Calculated properties

Calculations on an F atom (bonded to Cl) of intact adsorbed ClF3 on hydroxylated m-ZrO2(-111) at a bridging OH coverage of 4.5 nm⁻² (coverage 0.75 per nm²) with r2SCAN ΔSCF on r2SCAN+rVV10 geometries (remark: not checked against measurements; at best metastable, as a reacted form is lower) yield an initial-state part of the F 1s shift (relative to F bonded to Cl in gaseous ClF3, 1.61 Å from its heavy neighbour) of -3.64 eV. With r2SCAN ΔSCF on r2SCAN+rVV10 geometries, we obtain for an F atom (in ClF2; bonded to Cl; accepting an H bond from O) of reacted ClF3 (split into ClF2 (on O and Zn) and F (on Zn)) on hydroxylated wurtzite ZnO(0001), with 5.6 bridging OH per nm² (coverage 0.92 per nm²) (remark: not checked against measurements; the slab has an unscreened polarization field; other products may be lower) an initial-state F 1s core-level shift vs. F bonded to Cl in gas-phase ClF3, averaged over 3 such atoms of -2.90 eV.